Calculated properties

| Formula | Symmetry | System | Functional | Remark | ²⁹Si a$_{iso}$ [MHz] | A$_{dip}$(²⁹Si) (A∥ = A$_{iso}$ + 2A_dip) [MHz] |
|---|---|---|---|---|---|---|
| 4H-SiC | P6$_3$mc, hexagonal | gallium–fluorine defect pair ($\mathrm{Ga_{Si}}$–$\mathrm{F_{C}}$), 4H polytype, charge +1, spin 1/2, on the hexagonal site of Si and the quasi-cubic site of C, about C1 symmetry, nucleus: Si with 4 C at 1.84 to 1.90 Å, 3.14 Å from the atom with the most spin | PBEsol on HSE06 geometries | this charge is never the stable one; the isotropic part lacks core polarization | -82.7 | -1.17 |
| beta-Si$_3$N$_4$ | - | osmium-on-silicon substitution ($\mathrm{Os_{Si}}$), charge +2, spin 1, about Cs symmetry, nucleus: Si with 4 N at 1.70 to 1.78 Å, 2.96 Å from the atom with the most spin | DFT-HSE06 | the ground state is unsure; the isotropic part lacks core polarization | -13.8 | -1.39 |